r2SCAN+rVV10 predicts that the reaction O-WF5* + NH3 → O-WF4(NH2)* + HF (co-reactant's ligand exchange; following O-H* + WF6 → O-WF5* + HF; the grafted W is bonded to one O of the surface) on α-cristobalite SiO2(101) surface with a single-silanol density of 4.9 nm⁻² (1.63 nm² cell) (remark: not checked against measurements) has an E_ads of the unreacted molecule (negative = bound) of -0.84 eV and an E(separated products, best site found) − E(separated reactants) of 0.34 eV. rev-vdW-DF2//r2SCAN+rVV10 gives the reaction GaCH3(g) + H* → GaH(CH3)* (insertion in a surface bond) at a surface Si atom on H-covered Si(001)-2×1 (2.36 nm² cell) (remark: not checked against measurements) a binding energy of the reactant to the surface (negative if bound) of -0.60 eV and an E(product) − E(separated reactants) of -1.08 eV. HSE06-D3(BJ)//r2SCAN+rVV10 with a ωB97M-V cluster correction predicts that the etch step (*Ge)(*GeH)(*Si)SiF + HF(g) → (*Ge)(*GeH)SiF2 + *SiH (HF breaking the Si-Si back bond) on (2×1)-reconstructed Si0.5Ge0.5(100) surface with each dimer atom terminated by one hydrogen atom (at the Si that starts bonded to F at 1.61, Si at 2.36, Ge at 2.40 and Ge at 2.46 Å, whose 2.36 Å bond breaks, 1.22 nm² cell) (remark: not checked against measurements; one random arrangement of the alloy) has an adsorption energy ΔE_ads of the unreacted species (more negative = more strongly bound) of -0.35 eV and an energy change on forming the product from the separated reactants of -0.98 eV. RPBE//r2SCAN+rVV10 predicts that the reaction SiHCl3(g) → SiHCl2* + Cl* (dissociative adsorption; SiHCl2 goes to the Ge adatom and Cl to the Ge rest atom) at an adatom and the nearest rest atom (bare Ge and bare Ge) on clean germanium (111) surface with a 2×2 array of adatoms (1.66 nm² cell) (remark: not checked against measurements) has an E_ads of the unreacted molecule (negative = bound) of 0.29 eV and an E(product) − E(separated reactants) of -0.19 eV.